B3LYP-D4/C-PCM with 12 explicit outer waters gives Au(C$_{3}$H$_{4}$N$_{2}$)(H$_{2}$O)⁺ (aq) (linear, singlet, ligand bound by 1 ring N, protonated at ring N; ligand, in any protonation state: imidazole) a mean gold–ring nitrogen bond length of 2.010 Å, an average gold–water bond length of 2.064 Å, a number of hydrogen bonds accepted from the solute by outer-shell water molecules of 3 and a number of H-bonds accepted by the solute from the outer waters of 1.

rev-vdW-DF2 on r2SCAN+rVV10 geometries gives one Au adatom on freestanding monolayer h-BN with a single V_B, in-plane lattice expanded by 6% biaxially (remark: the same calculation in r2SCAN+rVV10 missed its lab check) an E$_{b}$ at the lowest-energy site, relative to the free atom (positive = bound) of 4.52 eV, an E$_{TS}$ (through-sheet penetration, free atom = 0) of -4.17 eV, an energy of the most strongly bound site measured from the adatom state on the pristine sheet of -4.04 eV and an energy change from an adatom on the pristine sheet to the transition state for crossing the sheet of -3.70 eV.

scalar-relativistic Hartree-Fock gives the isolated neutral I–Xe diatomic system (lowest electronic state obtained, classical binary collision, repulsive part of the potential only, energy in the centre-of-mass frame) (remark: not checked against measurements) a σ$_{MT}$(E = 100 eV) of 6.72 Å², a σ$_{MT}$(E = 300 eV) of 4.08 Å², a σ$_{MT}$(E = 1000 eV) of 2.22 Å² and a σ$_{MT}$(E = 3000 eV) of 1.16 Å².

rev-vdW-DF2//r2SCAN+rVV10 gives the reaction C-H* + RuO4 → C-(RuO4·H)* at a full inhibitor layer of HCOOH (bound by HCOOH + OH* → CHO2* + H2O; 1.4 per nm²), less one molecule per cell, on methylated a-SiO$_{2}$ (SiOCH model) with 2.8 Si-CH$_{3}$ and 1.4 OH per nm² (simulation cell cross-section 1.45 nm²) (remark: not checked against measurements; one patch of a glass that a learned potential made; the slab may have a lower form) an apparent activation energy relative to the separated reactants of 0.82 eV, a transition-state energy relative to the adsorbed state of 1.25 eV, a ΔE$_{TS}$, inhibited minus uninhibited surface, each at its best site of 0.00 eV and an adsorbed-product state energy with respect to the isolated reactants of -0.63 eV.

r2SCAN ΔSCF predicts that the tungsten-vacancy pair (W$_{\mathrm{In}}$–V$_{\mathrm{In}}$) in IGZO (space group P2/m) (Ga and Zn ordered in rows, charge 0, on the In site with 6 O at 2.15 to 2.21 Å and the In site with 6 O at 2.17 to 2.23 Å, atom: O with 1 W at 1.83 Å, 1 Ga at 2.07 Å and 1 In at 2.43 Å, 1.8 Å from the defect) (remark: such values missed their lab check) has an oxygen 1s core-electron binding energy minus its value at the same site in the defect-free lattice of 0.87 eV, an O 1s binding energy minus its site-averaged value in the defect-free lattice of 0.77 eV, an O 1s initial-state CLS vs. the equivalent site in defect-free bulk of 1.08 eV and a final-state term of the O 1s CLS (referenced to the equivalent site in the defect-free bulk) of -0.21 eV.

HISS predicts that near-interfacial V_O defect with one H atom added, a-Al$_{2}$O$_{3}$ on a-SiO$_{2}$ (1.2 Å from interface 1 on the amorphous Al$_{2}$O$_{3}$ side) (remark: one site in one model; a nearby site is lower; a lower state of another sort isn't counted; includes a wider rearrangement of the stack; a lower structure may be missing; not checked against measurements) has an energy released on binding a free H atom, with the Fermi level at mid-gap of amorphous Al$_{2}$O$_{3}$ of 2.68 eV.

r2SCAN molecular dynamics gives a recoiling O atom in MgO (space group Fm-3m) (bonded to 6 Mg, 184-atom cell at 0 K, kicked along [-0.73 -0.14 -1], 37° from pointing at a bonded neighbour, on a line that passes 0.6 Å from the O atom 2.9 Å ahead, one trajectory after a recoil of 27.1 eV) a time of maximum potential energy of 50.6 fs, a distance of the primary knock-on atom (PKA) from its initial position when the potential energy is highest of 3.41 Å, a Mg–Mg distance of closest approach in the simulation cell of 2.28 Å, a minimum Mg–O distance reached in the cell of 1.42 Å and an O–O distance of closest approach in the simulation cell of 1.25 Å.

rev-vdW-DF2//r2SCAN+rVV10 predicts that the reaction SiH4(g) → SiH3* + H* (dissociative adsorption; SiH3 goes to the Sn atom and H to the Ge atom) at neighbouring atoms of two dimers in one row (bare Ge and bare Sn) on clean Ge(001)-(2×1) surface (periodic surface cell, 2.56 nm²) (remark: r2SCAN+rVV10 missed its lab check on barriers) has a forward reaction barrier from the adsorbed state of 0.74 eV, a TS energy vs. separated reactants of 0.46 eV, a reverse barrier of 1.09 eV and an overall energy barrier (largest rise from any state to a later one) of 0.74 eV.

r2SCAN+rVV10//rev-vdW-DF2 predicts that the CH$_{2}$CHC adsorbate on Ru(0001) (remark: the same calculation in rev-vdW-DF2 missed its lab check) has an E$_{form}$ using CH$_{4}$ gas and H$_{2}$ gas as references of 2.35 eV.

DFT-r2SCAN predicts that an O atom (bonded to 1 In and 3 Zn; to 2 In and 2 Zn without the defect; 2.40 Å from the defect) at an O vacancy holding one H (charge +1; as H on metal; the missing O was bonded to 1 In and 3 Zn; nearest metals In at 1.9 Å, Zn at 2.0 Å, Zn at 2.0 Å, Zn at 2.3 Å and Zn at 3.4 Å) in amorphous In-Zn oxide (In:Zn = 1:3) (remark: not checked against measurements; a learned potential made the glass; includes a lasting rearrangement of the glass; without the cell's charged background, about 0.2 eV higher per unit of positive charge; with the core hole its sign may differ) has an O 1s BE shift (initial state only) vs. mean O BE of the defect-free film of 0.39 eV and an initial-state O 1s core-level shift (CLS) from the same atom's binding energy in the pristine structure of 0.16 eV.

DFT-HSE06 predicts that interstitial B inside the layer in free-standing monolayer 2H-WS2 (remark: the same atoms are lower as another defect; not checked against measurements) has a q = 0 formation energy w.r.t. α-B of 4.28 eV.

BEEF-vdW on rev-vdW-DF2 geometries gives an ordered monolayer of the amine C8H19N (R-NH2 → RNH2*, R = octyl) on bare (0001)-oriented α-Al$_{2}$O$_{3}$ substrate (coverage 3.41 molecules nm⁻², 2 per surface cell) (remark: this kind of calculation missed its lab check; such changes were mostly too negative) a vacuum level shift ΔE$_{vac}$ on coating, excluding band bending of -2.43 eV.

LAK on r2SCAN geometries gives an O atom (bonded to 1 In and 2 Zn; 3.12 Å from the defect) at interstitial H (charge +1; as a hydroxyl; nearest metals Zn at 2.4 Å, Zn at 2.6 Å, Zn at 2.6 Å, Zn at 2.6 Å and Zn at 2.7 Å) in amorphous oxide of In and Zn in the atomic ratio 1:2 (remark: such values missed their lab check; a learned potential made the glass; the structure isn't a minimum in HSE06) a NQCC C_Q for ¹⁷O of 3.98 MHz.

DFT-r2SCAN gives TiRu (space group Pm-3m) a bulk modulus B (uniform strain, no internal relaxation) of 229 GPa.

r2SCAN molecular dynamics predicts that one impact of a neutral 25 eV F atom on clean Mo(110) (perpendicular impact on a slab at 0 K, lateral offsets of 0.87 Å from an uppermost Mo and 0.84 Å from Mo lying 2.1 Å below the top, depth positive below the highest host atom) (remark: one trajectory, not a mean) has a distance from the projectile to the nearest atom at 21.7 fs of 1.62 Å, a distance from the projectile to the nearest atom at 27.5 fs of 1.48 Å, a distance from the projectile to the nearest atom at 33.2 fs of 1.94 Å, a distance from the projectile to the nearest atom at 38.4 fs of 2.35 Å, a distance from the projectile to the nearest atom at 48.9 fs of 2.66 Å and a distance from the projectile to the nearest atom at 54.3 fs of 2.94 Å.

PBEsol on r2SCAN+rVV10 geometries gives a (0001) slab in vacuum with 4 cation layers cleaved from bulk wurtzite AlN (space group P6_3mc) (2×2 cell, with 1 × (N³⁻ added on the positive face and N³⁻ taken off on the negative face) per 33 Å² cell) (remark: not checked against measurements; unsure, as the film's gap is nearly or fully closed in r2SCAN+rVV10) a specific surface energy (mean of both faces) of 3.2 J m-2, an energy relative to bulk wurtzite (P63mc) of 833.7 meV per cation and a vacuum level of the positively polarized surface relative to the negatively polarized surface of -0.07 eV.

HSE06 (partly with r2SCAN force constants) + T-matrix and Boltzmann transport gives tin at the indium position (Sn$_{\mathrm{In}}$) in cubic indium oxide (In(S$_{6}$) site, q = +1, without phonon-carrier scattering, n$_{def}$ = 1e20 cm⁻³) (remark: the same calculation in r2SCAN missed its lab check on dopants that give free carriers; the defect's scattering is probably a little low) a relative reduction in κ$_{ph}$ (300 K) of 1.3 % and an additional thermal resistivity at 300 K of 1.0 m K/kW.

HSE06 on r2SCAN geometries gives an O atom (bonded to 2 In and 2 Ga; 2.91 Å from the defect) at an O vacancy holding one H (charge +1; as H on metal; the missing O was bonded to 2 In and 2 Ga; nearest metals Ga at 1.8 Å, Ga at 2.2 Å, In at 2.3 Å, In at 2.7 Å and Ga at 3.5 Å) in amorphous In-Ga oxide (In:Ga = 1:2) (remark: such values missed their lab check; a learned potential made the glass; includes a lasting rearrangement of the glass) a NQCC C_Q for ¹⁷O of -3.07 MHz.

r2SCAN+rVV10 predicts that adsorbed Co cluster of size n = 6 on Al(111) (most favorable stacked or standing-up configuration) has a closest Co···Co contact within the cluster of 2.22 Å, a distance to the nearest surface Al atom of 2.37 Å, a net Hirshfeld spin moment of the cluster of 10.7 Bohr magnetons and an adhesion energy relative to the free cluster frozen in its supported geometry (positive = bound) of 10.45 eV.

DFT-r2SCAN predicts that vacancy-assisted aluminum migration in tantalum hemicarbide (space group P-3m1) (replacing tantalum, with a tantalum-site vacancy as its partner) has a μ(Al) in the lowest-energy state of 0.0 Bohr magnetons, a ground-state relaxation volume of -4.1 Å^3 and a shortest Al-C distance in the lowest-energy state of 2.17 Å.

B2GP-PLYP-D3(BJ)//ωB97X-D3(BJ) predicts that the gas-phase dissociative electron attachment e⁻ + ZnMeF → ZnF⁻ + CH3 (remark: not checked against measurements) has a thermodynamic threshold (T = 0 K) of 1.28 eV.

r2SCAN+rVV10 gives pseudomorphic Ru on Rh(100) (3 monolayers) an electron work function of 5.02 eV, a shortest distance between the first layer and substrate Rh atoms of 2.65 Å, a Bader charge per atom in the first layer of 0.08 e, an absolute value of the Hirshfeld-projected spin moment per atom, top layer of 0.00 Bohr magnetons and a surface d-band center vs. E$_{F}$, top layer of -1.46 eV.

ωB97M-V//ωB97X-D3(BJ) predicts that the dissociation of gaseous SnCl(OH)⁺ into Sn(OH) and Cl⁺ (remark: not checked against measurements) has a 0 K dissociation energy of 7.37 eV.

PBEsol (partly with r2SCAN force constants) + T-matrix and Boltzmann transport gives Se on N's site in beta-Si3N4 (space group P63/m) (2c (on the threefold axis) N site, charge +1, no free-carrier scattering, 1e20 defects/cm³, averaged over directions) (remark: the same calculation in r2SCAN missed its lab check on dopants that give free carriers; this method makes the pure crystal's conductivity far too high) a lattice thermal conductivity at 300 K with defect scattering from the mass difference only of 91.6 W/m-K.